formula & space group & case & functional & theoretical energy gap [eV] \\
\hline
Al$_{6}$NbTi & Cmme & at 4 GPa & LDA (VWN) & 0.00 \\